Simulation summary

PBEsol run on NaAlP2Se6, neutral Al-on-Na antisite in a sheet, 40-atom cell finished: calculated largest spacing between adjacent energy levels near the Fermi level = 1.506 eV, calculated HOMO-LUMO energy gap ΔEHL = 0.045 eV